DFT results

| formula | symmetry | system | functional | calculated Eg [eV] | measured |
|---|---|---|---|---|---|
| NbS2 | R-3m | uniaxial [11-20] strain of -3% | HSE06+D3(BJ) | 0.00 | unstrained NbS2 (2H, P63/mmc): band gap = 0 eV (a metal, no gap) |